When the m-HfO2(-111)-supported Fe_5 cluster (bare support) (lowest-energy geometry found, no chemical reaction with the support) is calculated with r2SCAN+rVV10 (remark: this method missed its lab check), the energy per atom relative to the bulk metal is 1.71 eV, the cohesive energy per atom of the adsorbed cluster, including its bonding to the surface, vs. free atoms (positive = bound) is 3.17 eV and the fragmentation energy into adsorbed clusters of 3 and 2 atoms is 2.11 eV.

When an adsorbed cobalt cluster of 2 atoms on the clean Ti-terminated TiN(111) surface (lowest-energy geometry found, no chemical reaction with the support) is calculated with GGA-PBEsol (remark: the same calculation in r2SCAN+rVV10 missed its lab check; includes a change of the slab's own moment; the slab's magnetism may be an artefact; its magnetic state differs between methods), the energy per atom relative to the bulk metal is 0.57 eV and the cohesive energy per atom of the adsorbed cluster, including its bonding to the surface, vs. free atoms (positive = bound) is 5.25 eV.